DFT-PBEsol predicts that Li₄H₈O₄Br₃Cl (Pm, no. 6) has a density of 2.624 g/cm3, an average nearest-neighbour interatomic distance of 1.451 Å, a lattice constant a of 5.527 Å, a b of 7.696 Å, a unit-cell parameter c of 5.578 Å and a lattice parameter β (conventional cell) of 91.06 °.
DFT-HSE06 predicts that HfZr₂TiO₈ (I4̄, no. 82) has a theoretical largest spacing between adjacent energy levels near the Fermi level of 5.099 eV and a theoretical occupied-unoccupied gap of 5.099 eV.
DFT (LDA) gives Sn3Se2S4 (P-1) a cell volume per atom of 23 Å³ per atom.
In the lab, ZrO2 (amorphous) shows a mean surface energy of 0.7 J/m² (surface enthalpy, derived from experimental data). DFT-r2SCAN predicts that a (010) slab of ZrO₂ (zirconium oxide) (Pnma, no. 62) (d_slab = 8.0 Å) (remark: doubtful: it includes the strain energy of another functional's geometry) has a surface energy γ of 0.7 J/m^2.